Computed values

compound & symmetry & theory & remark & mixing energy relative to RhCo$_{2}$Ni and RhCu$_{2}$Ni in the Pmm2 structure [meV atom⁻¹] \\
\hline
Rh$_{2}$Co$_{3}$CuNi$_{2}$ & Fmm2 & PBEsol & doubtful: it includes the strain energy of another functional's geometry & 48.28 \\